r2SCAN meta-GGA predicts that W₃ZrN₆ (P6₃/mcm) has a modulus of elasticity in shear of 139 GPa and a Young's modulus of 349 GPa.

r²SCAN+rVV10 predicts that BeZn₄S₅ (I4̄m2) has a modulus of elasticity in shear of 40 GPa and a Young's modulus of 103 GPa.

r²SCAN+rVV10 predicts that GeNCl (R3m) has a modulus of elasticity in shear of 33 GPa and a Young's modulus of 84 GPa.

r2SCAN meta-GGA gives AlCrF6 (R-3) a modulus of elasticity in shear of 56 GPa and a Young's modulus of 117 GPa.

r²SCAN+U predicts that Mo₂Ni₂CuLaSr₂O₁₂ (P2₁) has a modulus of elasticity in shear of 57 GPa and a Young's modulus of 151 GPa.

r2SCAN meta-GGA gives HfNa₂O₃ (C2/m) a modulus of elasticity in shear of 62 GPa and a Young's modulus of 153 GPa.

r2SCAN meta-GGA gives Ba₂Sc₂B₄O₁₁ (C2/c) a modulus of elasticity in shear of 40 GPa and a Young's modulus of 107 GPa.

r2SCAN meta-GGA predicts that Ti2NbAl3 (Cmmm) has a modulus of elasticity in shear of 76 GPa and a Young's modulus of 192 GPa.